{"formula": "intermetallic Ni5Pd4", "sg": "I4/mmm", "xc": "phonons alone in PBEsol, with the spins held in order, at 300 K", "phonon-limited mean free path of electrons at 300 K [nm]": 65.5, "phonon-limited resistivity at 300 K [μΩ cm]": 2.52}
{"formula": "CdZnGe2P4", "sg": "I-4", "case": "(110) surface", "xc": "r2SCAN+rVV10", "surface energy [J/m²]": 0.93}